Computed values

Within HSE06+D3(BJ), Po₆Bi₅AsSe₃ (Cm) is found to have a theoretical energy band gap of 0.3 eV.
Within GW (G₀W₀@r2SCAN), Y₆S₃Te₅Se (Cm) is found to have a theoretical energy band gap of 2.2 eV.
RuCo₄Si₅ (P4/mmm) was studied in GGA-PBEsol, where its theoretical energy band gap equals 0.0 eV.
Within HISS, a (110)-oriented film of Ti₂MoMn₃ (approximately 8 Å thick, with Co on the outermost Mn sites) is found to have a theoretical energy band gap of 0.0 eV.
The (110) surface of TiV5Mn4 (P4/mmm) (8.1 Å film) was studied in GGA-PBEsol, where its theoretical energy band gap equals 0.0 eV.
Within TPSSh, Y6SiC2I6 (C2/m) is found to have a theoretical energy band gap of 0.9 eV.
The (112̄0) facet of cadmium sulphide (R3m) (thickness t = 6.2 Å) was studied in HSE12s, where its theoretical energy band gap equals 3.0 eV. Experiment gives bulk CdS (wurtzite, P63mc) a band gap of 2.5 eV (bulk).
Within rev-vdW-DF2, the (110) surface of MgAg2Cu (Fm-3m) (4.4 Å film) is found to have a theoretical energy band gap of 0.0 eV.
Mg₃Mn₂SnBr₁₈ (P1̄) was studied in HSE, where its theoretical energy band gap equals 0.8 eV.
The (10-11) surface of Ta2NbIn2Se6 (R32) (15.2 Å film) was studied in GGA-PBEsol, where its theoretical energy band gap equals 0.0 eV.
The (010) facet of CdZn₃Se₂Te₂ (Cm) (thickness t = 8.4 Å) was studied in HSE, where its theoretical energy band gap equals 2.6 eV.
Within HSE12, lizardite (Mg₃H₄Si₂O₉) (P31m) is found to have a theoretical energy band gap of 6.8 eV.
The (100) facet of Mg₄PtCu (I422) (thickness t = 12.8 Å) was studied in HSE12s, where its theoretical energy band gap equals 0.0 eV.
MgAgPdAl₂ (P1̄) was studied in rSCAN, where its theoretical energy band gap equals 0.0 eV.
A (001)-oriented film of Ta₄NbC₅ (around 9 Å in thickness) was studied in HISS, where its theoretical energy band gap equals 0.0 eV.
A 2D sheet of ZrBrCl (P2₁/m) (number of layers: 1) was studied in r2SCAN+D3(BJ), where its theoretical energy band gap equals 0.6 eV.